Simulation summary

According to TASK on r²SCAN+rVV10 geometries, 2H-MoTe2:Re (P63/mmc, [Re] = 2.6×10²⁰ cm⁻³, 2% of Mo sites) (bulk van der Waals crystal, ordered neutral dopants, lattice fixed at undoped-host r2SCAN+rVV10 values, mm2 (C2v) site, without spin-orbit coupling) (remark: not checked against measurements; another form is close in energy, and other methods may prefer it; one dopant per cell can't show mixed charge states) has a number of free carriers per dopant in the host's bands of 0.00.
At the detailed balance with unit sticking on r²SCAN+rVV10//rev-vdW-DF2 level, ring adsorbate cyclo[CH(SiCl3)CHCHCHCH] on TiSi2 (C54)(131) (Si/Ti-terminated, a < b < c) (remark: the same calculation in rev-vdW-DF2 missed its lab check on binding energies; some starts fell apart, so it may be short-lived) shows a log10 of the desorption rate constant in s⁻¹ (200 °C) of -1.2, a log10 of the desorption rate constant in s⁻¹ (300 °C) of 2.2 and a log10 of the desorption rate constant in s⁻¹ (400 °C) of 4.6.
According to ωB97M-V//ωB97X-D3(BJ), gaseous GaMe2(iPr-amd) (name: (N,N'-diisopropylacetamidinato)dimethylgallium) has a N 2p share of the orbital emptied by vertical ionization of 86 %, a C 2p share of the orbital emptied by vertical ionization of 8 % and a root-mean-square radius of the orbital emptied by vertical ionization of 1.9 Å.
At the DFT (r2SCAN) level, the point defect Ta_Si in orthorhombic Si2CN4 (space group #41) shows a distance from the Ta atom to its nearest neighbour, N (charge -2) of 1.89 Å, a displacement of the Ta atom from the lattice site (charge -2) of 0.57 Å, a distance from the Ta atom to its nearest neighbour, N (charge -3) of 1.98 Å and a displacement of the Ta atom from the lattice site (charge -3) of 0.23 Å.
At the PBEsol on r²SCAN geometries level, Mn on Mo's site in MoSi2 (space group I4/mmm) (remark: not checked against measurements; may not be converged with the cell's size) shows a solution energy (against bulk Mn and bulk Mo) of 0.84 eV.
At the rev-vdW-DF2 level, Al(N(CH3)2)(iPr-amd) adsorbed on Al-terminated Ni2Al3(10-11) (iPr-amd: N,N'-diisopropylacetamidinate) shows a work function change on adsorption (one adsorbate per 1.93 nm²) of -0.42 eV and a highest harmonic wavenumber of the adsorbate of 3035 cm-1.
At the r²SCAN on HSE06 geometries level, the point defect Br_O in m-HfO2 (charge +2, spin 1/2, on the O site with 3 Hf at a mean 2.08 Å, about C1 symmetry, nucleus: O with 3 Hf at 2.12 to 2.30 Å and 1 Br at 2.34 Å, with the most spin) (remark: this charge is never the stable one) shows a quadrupole coupling eQVzz/h of ¹⁷O of -7.93 MHz and a net spin on the atom (in its Voronoi cell) of 0.513 electrons.
At the DFT (r2SCAN) level, MoP (space group P-6m2) (WC-type structure, in tension along [0001], other stresses relaxed) (remark: past the first instability in r2SCAN) shows a distance between the Mo-P neighbours that the load stretches most (at 17.5% tensile strain) of 2.565 Å, a distance between the Mo-P neighbours that the load stretches most (at 20% tensile strain) of 2.584 Å, a distance between the Mo-P neighbours that the load stretches most (at 22.5% tensile strain) of 2.602 Å, a distance between the Mo-P neighbours that the load stretches most (at 25% tensile strain) of 2.621 Å, a distance between the Mo-P neighbours that the load stretches most (at 27.5% tensile strain) of 2.644 Å and a distance between the Mo-P neighbours that the load stretches most (at 30% tensile strain) of 2.667 Å.
According to HISS, a single Si vacancy in the near-interface region of Si3N4 on (001)-oriented Si (site coordinated to 4 Si in the Si layer, 9.3 Å from interface 1, Fermi level at the top of the Si valence band, with respect to elemental Si) (remark: one site in one model; the defect moves or rebonds away from this site; the carrier is trapped on other atoms nearby; not checked against measurements) has a formation energy (charge -2) of 6.85 eV.
According to hybrid DFT (HSE06), the point defect Ni_i in rhombohedral YOF (remark: a lower state may be missing; this method missed its lab check on levels) has a zero phonon line (electron capture at charge +2) of 3.94 eV, a relaxation energy (electron capture at charge +2) of 1.69 eV, an emission peak if radiative (electron capture at charge +2) of 2.26 eV and an emission width at 300 K (electron capture at charge +2) of 0.79 eV.
At the r²SCAN on HSE06 geometries level, C_Si-Na_i in quartz (SiO2) (space group #154) (charge 0, spin 1/2, about C1 symmetry, nucleus: C with 3 O at 1.32 to 1.38 Å, part of the defect and with the most spin) (remark: in a test radical the isotropic part was over 25% off the all-electron value) shows an isotropic ¹³C hyperfine coupling a of 520 MHz and an axial ¹³C hyperfine coupling b (A∥ = a + 2b) of 74.2 MHz.
According to DD-PBE0 on HSE06 geometries, the point defect Os_Sn in rutile SnO2 (charge +3, spin 1/2, about D2h symmetry, nucleus: Sn with 6 O at 2.05 to 2.12 Å, 5.87 Å from the atom with the most spin, mean of 4 alike) (remark: the isotropic part lacks core polarization) has an isotropic ¹¹⁹Sn hyperfine coupling a of -14.5 MHz and an axial ¹¹⁹Sn hyperfine coupling b (A∥ = a + 2b) of -1.14 MHz.